DFT results

Hg defect in Ga21In15N36 (layer thickness 10 nm) by VASP (PBE+U) -> log10(τ_SRH) -4.20 s